Simulation summary

compound; space group; case; theory; remark; direction-averaged hole mass m_h (harmonic mean) [m_0]
Na₂ScAsSe₂S₂; P2/m; -; GGA-PBEsol; -; 0.371
T-YNbO₄; -; (001) in-plane biaxial strain of +2%; mBJ; doubtful; 2.501
C₂H₈ClNOPb; P1̄; -; HSE06+D3(BJ); doubtful; 6.178
Mg₂Ta₂O₇; C2/m; -; GGA-PBEsol; -; 1.586